Pt5SnSi [P4/mmm], neutral Pt vacancy by r2SCAN with the RPA's correction -> V_Pt formation energy (RPA-corrected) 0.80 eV
BaPt [P6_3/mmc], neutral Vac(Pt) by r2SCAN with the RPA's correction -> V_Pt formation energy (RPA-corrected) 2.05 eV